{"compound": "PbHf2W2S6", "space_group": "P4/mmm", "method": "PET-OMAD-S (machine-learned potential)", "lowest ω_opt(Γ) (< 0 if imaginary) [cm⁻¹]": -71.28}
{"compound": "NiPd2PtSi2", "space_group": "P-4m2", "method": "PET-OMat-S (machine-learned potential)", "lowest ω_opt(Γ) (< 0 if imaginary) [cm⁻¹]": 104.8}
{"compound": "BiSbSe2Te", "system": "two-dimensional (2D) nanosheet, -1% equibiaxial in-plane strain", "method": "GGA-PBEsol", "lowest ω_opt(Γ) (< 0 if imaginary) [cm⁻¹]": 47.54}
{"compound": "chalcopyrite SnMgP2", "method": "GGA-PBE", "lowest ω_opt(Γ) (< 0 if imaginary) [cm⁻¹]": 84.93}